First-principles data

## ordered CoGe$_{0.5}$Si$_{0.5}$ (P2$_{1}$, monoclinic)
GGA-PBEsol results
cell volume per atom: 11.3 Å^3/atom

## (11-20) EuGe2-type barium disilicide surface, 10.2 Å film
GGA-PBE results
mean nearest-neighbour distance: 2.748 Å
z$_{max}$ − z$_{min}$ of the slab's atomic positions: 8.836 Å
minimum interatomic distance: 2.379 Å

## InGaAlN3 (P21), (100) surface, 9.8 Å film
GGA-PBE results
remark: doubtful: it includes the strain energy of another functional's geometry
surface energy σ: 1.86 J m-2

## ordered Si$_{2.5}$Ge$_{0.5}$C$_{2}$ (Imm2, orthorhombic)
TPSS results
near-Fermi-level density of states (DOS, window half-width ≈ 0.4 eV): 0.085 states/eV per atom